CH$_2$CCH adsorbed on HfN(100) exposing both Hf and N atoms / optB88-vdW//rev-vdW-DF2 (remark: the same calculation in rev-vdW-DF2 missed its lab check) / ΔE$_{form}$ (ref. CH$_4$(g) and H$_2$(g)) 3.07 eV
O vacancy close to the Ge(111)/GeO$_2$ interface, in a-GeO$_2$ 3.6 Å from interface 1, at a site bound to 2 Ge, Fermi energy at the Ge valence-band edge, against the isolated O$_2$ molecule / HISS (remark: one site in one model; not checked against measurements) / defect formation energy in charge state 0 3.49 eV / defect formation energy in charge state -1 5.45 eV / defect formation energy in charge state -2 7.00 eV